Relaxed structures from a DFT study of Si on Hf's site near the interface of monoclinic HfO2(001) on amorphous SiO2

They can include metastable forms and reference structures, such as a clean host or a free molecule. Learned potentials proposed many of the starting structures, and made any amorphous part.

A periodic cell (Hf99O356Si79, charge -1, net moment 1 μB), relaxed in HSE06:
534
Lattice="11.5873 11.5557 0 -11.3424 11.5557 0 0 0 26.6217" pbc="T T T"
O 0.525 4.076 0.027
O -0.961 1.827 0.106
O 2.865 8.629 0.102
O -3.528 8.838 0.102
O 7.942 8.825 0.107
O -8.009 11.322 0.092
O 3.462 11.319 0.091
O -0.835 13.38 0.108
O 0.656 15.633 0.056
O 2.999 20.198 0.09
O 1.137 6.73 0.154
O 1.303 18.289 0.212
O -5.163 15.703 0.313
O 6.291 15.709 0.318
O -1.837 5.296 0.507
O 0.584 9.307 0.51
O -8.558 13.853 0.505
O 2.912 13.852 0.515
O -1.696 16.851 0.522
O 0.711 20.864 0.515
O -3.877 11.807 0.621
O 7.584 11.816 0.635
Hf -5.771 11.415 0.696
Hf 5.691 11.402 0.702
O -6.009 7.023 0.755
O 5.422 7.021 0.783
Hf 3.51 6.763 0.984
Hf -1.466 9.013 0.968
Hf 3.671 18.342 0.953
Hf -1.346 20.57 0.983
Hf 0.796 2.237 1.216
Hf 0.914 13.786 1.226
Hf -3.697 4.488 1.258
Hf -3.57 16.033 1.263
Hf -2.211 12.341 1.411
Hf 9.254 12.345 1.415
Hf -6.599 14.745 1.409
Hf 4.86 14.749 1.401
Hf 0.129 5.588 1.558
Hf -9.056 10.101 1.555
Hf 2.412 10.091 1.562
Hf 0.254 17.14 1.59
Hf -4.639 7.994 1.676
Hf 6.813 7.973 1.679
O 3.647 4.885 1.768
O -10.142 11.873 1.782
O 1.328 11.871 1.774
O -3.01 14.231 1.82
O 8.451 14.246 1.83
O 3.75 16.463 1.763
O -5.599 9.732 1.892
O 5.875 9.73 1.891
O -0.852 7.346 1.987
O -0.711 18.906 2.007
O -1.328 10.684 2.397
O 10.127 10.691 2.398
O -5.848 12.989 2.359
O 5.607 13.011 2.369
O 0.904 3.804 2.495
O -3.716 6.168 2.466
O 1.039 15.332 2.543
O -3.59 17.723 2.459
O -8.176 8.354 2.565
O 3.307 8.362 2.573
O -0.617 1.758 2.748
O 1.713 6.289 2.711
O -2.848 8.667 2.72
O 8.619 8.666 2.721
O -0.508 13.297 2.738
O -7.599 10.956 2.778
O 3.879 10.972 2.768
O -5.013 15.56 2.831
O 6.438 15.576 2.837
O 1.803 17.824 2.823
O -1.113 5.124 3.241
O -7.78 14.39 3.223
O 3.676 14.414 3.228
O -1.016 16.665 3.225
O 1.274 9.751 3.275
O -3.186 12.104 3.287
O 8.285 12.125 3.296
O 1.369 21.285 3.264
O -5.577 7.579 3.488
O 5.897 7.579 3.502
Hf 0.356 11.542 3.648
Hf 2.608 4.622 3.715
Hf -1.957 6.963 3.706
Hf -6.626 9.349 3.748
Hf -11.106 11.562 3.672
Hf -4.19 13.836 3.7
Hf 7.302 13.859 3.704
Hf 2.749 16.175 3.698
Hf -1.855 18.521 3.711
Hf 4.848 9.354 3.751
Hf -7.384 12.607 4.042
Hf 4.109 12.61 4.03
Hf 1.806 7.879 4.135
Hf -2.795 10.294 4.098
Hf 8.674 10.299 4.101
Hf 1.888 19.489 4.13
Hf -0.54 3.352 4.156
Hf -5.145 5.697 4.177
Hf -0.479 14.903 4.155
Hf -5.036 17.236 4.195
O -9.39 12.284 4.429
O 2.07 12.352 4.405
O -2.584 3.07 4.536
O 4.373 5.281 4.499
O -0.235 7.592 4.539
O -4.801 10.019 4.463
O 6.664 10.039 4.46
O -2.471 14.58 4.513
O 4.45 16.948 4.485
O -0.118 19.105 4.567
O 1.359 3.468 4.959
O 10.551 10.548 5.048
O -5.473 12.857 5.035
O 5.998 12.891 5.038
O -3.244 5.934 5.124
O -0.906 10.531 5.051
O 1.434 15.192 5.099
O -3.118 17.481 5.123
O 2.175 6.128 5.226
O -7.826 8.251 5.156
O 3.672 8.294 5.162
O -0.323 1.468 5.343
O 4.391 10.751 5.343
O -0.181 13.013 5.336
O -2.508 8.384 5.379
O -7.074 10.707 5.353
O -4.71 15.31 5.394
O 6.727 15.345 5.395
O 2.193 17.629 5.415
O -2.392 19.938 5.37
O 1.372 8.931 5.939
O -3.172 11.296 5.922
O 8.286 11.305 5.921
O -7.731 13.568 5.922
O 3.721 13.608 5.899
O 1.482 20.523 5.919
O -0.939 4.425 6.006
O -0.835 15.936 5.954
O -5.504 6.604 6.052
O 5.945 6.583 6.059
Hf 1.591 1.817 6.298
Hf -0.6 8.639 6.309
Hf -5.178 10.967 6.294
Hf 6.293 10.971 6.294
Hf 1.721 13.294 6.279
Hf -2.852 15.611 6.349
Hf -0.496 20.172 6.341
Hf -3.014 4.056 6.356
Hf 3.865 6.321 6.369
Hf 4.05 17.925 6.376
Hf -8.37 9.677 6.741
Hf 3.123 9.657 6.737
Hf -1.432 11.98 6.71
Hf 10.037 11.975 6.71
Hf -6.022 14.306 6.722
Hf 5.434 14.31 6.72
Hf -3.765 7.354 6.793
Hf 0.896 16.622 6.786
Hf -3.662 18.897 6.786
Si 0.184 5.169 6.992
O 2.132 11.446 7.033
O -9.338 11.455 7.048
O 4.366 4.504 7.132
O -4.737 9.13 7.114
O 6.724 9.133 7.101
O -2.36 13.793 7.141
O 9.082 13.799 7.129
O 4.49 16.099 7.145
O -0.285 6.76 7.182
O -0.027 18.408 7.237
O -0.586 10.278 7.637
O -0.474 21.822 7.645
O 4.023 8.002 7.747
O -5.112 12.596 7.659
O 6.331 12.617 7.66
O 1.774 14.913 7.711
O -2.907 5.659 7.781
O -7.465 7.967 7.765
O -2.771 17.214 7.77
O 1.706 3.187 7.867
O -6.677 10.524 7.935
O 4.793 10.539 7.924
O 0.045 1.262 7.959
O 0.229 12.846 7.95
O -4.307 15.182 7.998
O 7.136 15.186 7.994
O 2.571 17.477 8.039
O -1.989 19.744 8.034
O 2.58 5.974 8.081
O -2.098 8.198 8.057
O -0.351 4.707 8.535
O 2.014 9.307 8.506
O -2.511 11.645 8.518
O 8.936 11.634 8.515
O 4.397 13.991 8.535
O 2.128 20.858 8.506
O -7.002 13.996 8.569
O -0.19 16.26 8.617
O -4.8 7.04 8.685
O 6.669 7.04 8.682
Hf 3.274 4.21 8.926
Hf -5.801 8.814 8.94
Hf 5.662 8.809 8.926
Hf -10.371 11.12 8.86
Hf 1.097 11.107 8.868
Hf -3.438 13.433 8.901
Hf 8.046 13.427 8.9
Hf 3.437 15.765 8.968
Hf -1.3 6.559 9.136
Hf -1.12 18.065 9.062
Hf 9.375 9.831 9.349
Hf -6.64 12.161 9.288
Hf 4.831 12.156 9.281
Hf 0.217 2.859 9.373
Hf -4.385 5.206 9.435
Hf 2.512 7.54 9.424
Hf -2.092 9.858 9.357
Hf 0.276 14.446 9.371
Hf -4.261 16.763 9.437
Hf 2.607 19.115 9.448
O -4.072 9.535 9.738
O 7.391 9.539 9.729
O -8.635 11.811 9.681
O 2.832 11.819 9.661
O -1.819 2.444 9.86
O 0.503 7.124 9.879
O -1.706 13.991 9.876
O -6.252 16.45 9.87
O 5.209 16.448 9.864
O 0.645 18.661 9.921
O -0.215 10.138 10.198
O -0.089 21.701 10.2
O -4.752 12.396 10.259
O 6.711 12.406 10.254
O 2.137 14.737 10.304
O 2.032 3.179 10.389
O -2.52 5.392 10.4
O -7.046 7.735 10.389
O 4.426 7.741 10.387
O -2.388 16.933 10.399
O 0.472 1.01 10.548
O -6.324 10.221 10.522
O 5.136 10.234 10.505
O -4.007 14.845 10.536
O 7.466 14.854 10.529
O 2.811 5.608 10.648
O 0.59 12.546 10.55
O 2.949 17.155 10.635
O -1.785 7.914 10.75
O -1.652 19.468 10.732
O 2.101 8.836 11.117
O -2.495 10.953 11.143
O 8.967 10.954 11.136
O -7.018 13.148 11.095
O 4.441 13.186 11.064
O 2.229 20.389 11.108
O -0.218 3.94 11.195
O -0.094 15.428 11.253
O -4.761 6.124 11.522
Hf -9.014 12.765 11.542
Hf 2.447 12.767 11.519
O -4.631 17.678 11.522
Hf -2.235 3.622 11.57
Hf 4.701 5.914 11.609
Hf -4.404 10.456 11.608
Hf 7.059 10.457 11.596
Hf -2.13 15.185 11.582
Hf 4.823 17.484 11.625
Hf 0.128 8.251 11.705
Hf 0.233 19.804 11.706
Hf -0.705 11.532 11.832
Hf 10.754 11.528 11.818
Hf -5.213 13.753 11.796
Hf 6.253 13.76 11.789
Hf -7.618 9.467 11.9
Hf 3.843 9.464 11.886
Hf 1.568 4.58 12.034
Hf 1.67 16.146 12.026
O 3.022 11.145 12.343
Hf -3.065 7.026 12.404
O -3.938 8.76 12.392
O 7.526 8.762 12.379
O -8.446 11.132 12.369
Hf -2.938 18.587 12.38
O -6.338 15.401 12.495
O 5.13 15.419 12.487
O 1.448 6.877 12.588
O 1.579 18.425 12.57
O -0.44 9.832 12.706
O -0.329 21.393 12.707
O -1.706 13.199 12.801
O 9.759 13.217 12.783
O 2.661 14.448 12.843
O 2.542 2.873 12.889
O -4.14 12.224 12.884
O 7.328 12.231 12.873
O -7.468 7.707 13
O 3.997 7.72 13
O -3.727 14.623 13.044
O 7.732 14.631 13.036
O -2.124 4.938 13.079
O -6.008 10.501 13.094
O 5.454 10.513 13.081
O -10.662 12.203 13.15
O -1.999 16.499 13.087
O -0.992 7.064 13.181
O 0.809 12.207 13.159
O -0.861 18.624 13.176
O 3.282 5.396 13.269
O 3.404 16.943 13.271
Si 4.117 14.668 13.535
O 0.457 4.754 13.645
Si 2.714 6.887 13.586
O -6.557 13.149 13.628
O 4.904 13.164 13.593
Si -3.094 13.256 13.645
Si 8.37 13.267 13.633
Si -7.338 14.652 13.557
Si 2.831 18.433 13.587
O 0.591 16.332 13.652
Si -0.884 5.569 13.928
Si -0.76 17.135 13.933
Si -6.307 11.597 14.246
Si 5.152 11.616 14.224
O 1.602 9.823 14.275
O 1.716 21.366 14.268
O -3.409 6.909 14.379
O -3.27 18.486 14.367
Si -10.647 11.27 14.458
Si 0.819 11.277 14.469
O 2.307 7.405 15.069
O -7.533 11.033 15.092
O -0.686 11.008 15.061
O 10.781 11.011 15.063
O 3.915 11.079 15.07
O -7.418 15.102 15.061
O 4.014 15.069 15.052
O 2.416 18.951 15.066
O -3.145 13.232 15.27
O 8.321 13.239 15.258
O -5.201 11.792 15.397
O 6.254 11.813 15.377
O -1.065 5.366 15.53
Si 1.623 8.799 15.541
O -0.938 16.929 15.534
Si 1.724 20.342 15.534
O -2.489 9.08 15.56
O 8.953 9.107 15.577
O -9.831 11.95 15.706
O 1.619 11.956 15.727
Si -3.239 7.643 15.782
Si -3.119 19.211 15.776
O 0.082 8.649 15.98
Si -1.11 9.761 16.014
O 0.179 20.189 15.954
Si -0.994 21.321 16.014
Si -4.448 12.933 16.237
Si 7.012 12.947 16.221
Si -8.575 11.11 16.302
Si 2.896 11.132 16.301
O 6.768 7.846 16.43
O -4.691 7.859 16.431
O 6.125 14.303 16.43
O -5.339 14.283 16.453
Si -6.727 15.133 16.502
Si 4.731 15.144 16.48
O -9.026 9.585 16.681
O 2.472 9.6 16.678
O 4.793 5.145 16.824
O 4.892 16.722 16.768
O -2.441 6.864 16.988
O -2.314 18.436 16.982
Si -1.213 5.824 17.068
Si -1.089 17.393 17.069
O -1.253 10.316 17.507
O 10.248 10.317 17.512
O -7.819 14.504 17.5
O 3.661 14.533 17.512
O 0.15 6.541 17.563
O -7.956 11.861 17.577
O 3.525 11.887 17.568
O 0.274 18.108 17.567
O -6.891 7.712 17.661
O 4.571 7.706 17.663
O -4.125 12.327 17.699
O 7.329 12.335 17.682
Si -5.381 8.317 17.797
Si 6.078 8.316 17.792
Si 4.198 6.15 17.949
O -5.142 9.901 17.894
O 6.315 9.902 17.872
Si 4.32 17.707 17.923
O 2.617 5.988 18.122
O 2.742 17.554 18.122
O -1.445 4.658 18.215
O -1.325 16.227 18.214
Si -8.277 13.238 18.37
Si 3.2 13.259 18.37
O 1.493 1.714 18.701
Si -4.427 11.087 18.725
Si 7.032 11.089 18.703
O 1.626 13.29 18.693
Si 1.196 6.361 18.769
Si 1.32 17.922 18.772
Si -1.401 10.592 19.074
Si 10.064 10.588 19.076
O -4.815 7.689 19.193
O 6.642 7.706 19.199
O 5.093 17.212 19.249
O 4.949 5.686 19.298
O -2.993 10.701 19.39
O 8.466 10.695 19.364
O -0.593 11.938 19.427
O 10.857 11.936 19.453
O 1.323 7.718 19.616
O 1.443 19.274 19.626
Si -0.757 4.376 19.688
O 0.649 5.18 19.725
O -7.375 13.282 19.69
O 4.097 13.296 19.694
Si -0.635 15.935 19.684
O 0.773 16.735 19.722
Si 0.51 13.032 19.841
Si 0.383 1.468 19.857
O -0.71 9.396 19.923
O -5.509 11.403 19.877
O 5.952 11.404 19.859
O -0.597 20.947 19.934
O -0.446 2.834 20.008
O -0.327 14.391 19.995
Si -5.333 6.425 20.053
Si 6.132 6.45 20.076
O -4.098 5.44 20.316
O -3.972 17.018 20.322
O 1.829 10.124 20.444
Si 0.734 8.92 20.49
O -9.645 10.122 20.456
Si 0.849 20.473 20.501
Si -6.526 12.351 20.688
Si 4.945 12.352 20.681
O -1.681 4.867 20.922
O -1.558 16.422 20.921
O -10.157 12.551 21.203
O 1.312 12.557 21.187
Si -3.147 5.016 21.55
O -6.017 6.821 21.476
O 5.474 6.844 21.511
O 3.806 11.549 21.544
O -5.521 13.292 21.513
O 5.96 13.278 21.514
Si -9.266 11.233 21.587
Si 2.203 11.239 21.574
O -7.663 11.546 21.553
Si -3.023 16.576 21.551
O 0.563 8.48 22.042
O -6.12 15.771 21.998
O 5.346 15.753 21.993
O -3.6 15.157 22.143
O 0.679 20.029 22.052
O 7.87 15.154 22.152
Si -5.102 14.571 22.38
Si 6.371 14.559 22.38
Si 5.036 5.716 22.588
Si 5.148 17.258 22.566
O -3.185 6.205 22.671
O -3.05 17.755 22.684
O -9.745 10.6 23.02
O 1.715 10.615 23.006
O 3.546 5.85 23.127
O 3.657 17.379 23.107
Si 0.749 9.339 23.398
Si 0.872 20.882 23.412
O -5.469 5.851 23.848
O -0.692 9.813 23.927
O -5.281 14.034 23.904
O 6.187 14.027 23.905
O -5.331 17.392 23.868
O -0.565 21.364 23.943
Si -4.076 6.622 23.978
Si -3.942 18.17 23.991
O -4.354 8.182 24.244
O 1.702 4.67 24.336
O 7.114 8.174 24.252
O -1.199 12.249 24.33
O 10.259 12.245 24.336
O -0.23 2.97 24.405
O -0.105 14.532 24.422
O 1.836 16.212 24.364
O -3.182 10.412 24.489
O 8.286 10.404 24.497
Si 3.207 5.171 24.569
O 1.344 8.431 24.588
O -7.804 12.981 24.588
O 3.663 12.986 24.594
Si 3.34 16.723 24.564
O 1.458 19.961 24.599
O -0.766 5.487 24.738
Si -1.654 10.76 24.794
Si 9.811 10.756 24.805
O -0.621 17.05 24.759
Si -6.533 13.986 24.905
Si 4.937 13.985 24.909
O -7.205 15.441 24.915
O 4.275 15.445 24.924
Si 0.326 4.35 25.045
Si 0.458 15.903 25.071
Si -0.366 1.604 25.209
Si -0.239 13.157 25.212
O -3.32 6.033 25.282
Si -4.192 9.422 25.294
Si 7.278 9.412 25.303
O -3.18 17.591 25.297
O 3.425 6.192 25.738
O -5.517 10.208 25.718
O 5.954 10.204 25.725
O -10.206 12.625 25.667
O 1.264 12.626 25.671
O 3.566 17.767 25.713
Si -1.783 6.211 25.759
Si -1.644 17.768 25.778
O -1.334 7.719 25.99
Si -8.571 12.647 25.98
Si 2.898 12.646 25.987
O -1.186 19.273 26.011
Si 1.373 8.218 26.185
Si 1.5 19.77 26.199
O -1.486 10.754 26.408
O 9.976 10.752 26.419
O -6.128 13.386 26.372
O 5.34 13.388 26.378
